Calculations on the (10-11) surface of MgZr2 (space group C2/m) (5.5 Å film) with LDA yield an average DOS within approximately ±0.2 eV of the Fermi level of 1.013 states/eV per atom.
With GGA-PBEsol, we obtain for ordered Y₂AgIn₀.₅Ga₀.₅ (112̄0) (space group R3̄m) (10.2 Å thick) an average DOS within approximately ±0.2 eV of the Fermi level of 0.876 states/eV per atom.
Calculations on ZrTa2NbN4 (space group P-6m2) with r2SCAN+D3(BJ) yield an average DOS within approximately ±0.2 eV of the Fermi level of 0.219 states/eV per atom.
Calculations on the (11-20) surface of In5As2Sb3 (space group R-3m) (4.1 Å film) with GGA-PBEsol yield an average DOS within approximately ±0.2 eV of the Fermi level of 0.301 states/eV per atom.
With r2SCAN+SOC, we obtain for the (10-10) surface of YbCdSn (space group P-62m) (19.4 Å film) (remark: doubtful) an average DOS within approximately ±0.2 eV of the Fermi level of 4.748 states/eV per atom.
With r²SCAN, we obtain for the (110) surface of Ga8Sn (space group I4/mmm) (18.4 Å film) (remark: doubtful) an average DOS within approximately ±0.2 eV of the Fermi level of 0.375 states/eV per atom.
Calculations on YRuO₄ (001) (space group P2₁/c) (10.8 Å thick) with HSE yield an average DOS within approximately ±0.2 eV of the Fermi level of 0.186 states/eV per atom.
Calculations on CaAlSi (100) (space group I4₁md) (8.4 Å thick) with BEEF-vdW yield an average DOS within approximately ±0.2 eV of the Fermi level of 0.510 states/eV per atom.
Calculations on the (010) surface of Ta2W2C3Si (space group C2/m) (4.6 Å film) with r²SCAN yield an average DOS within approximately ±0.2 eV of the Fermi level of 0.429 states/eV per atom.
With GGA-PBEsol, we obtain for the (110) surface of V3W6Cr2 (space group C2/m) (8.5 Å film) an average DOS within approximately ±0.2 eV of the Fermi level of 0.862 states/eV per atom.
With r2SCAN+D3(BJ), we obtain for MgLa₂Y (110) (space group P4mm) (10.4 Å thick) an average DOS within approximately ±0.2 eV of the Fermi level of 1.319 states/eV per atom.
Calculations on ZrNi₂Al₅ (100) (space group I4/mmm) (6.0 Å thick) with SG4 yield an average DOS within approximately ±0.2 eV of the Fermi level of 0.444 states/eV per atom.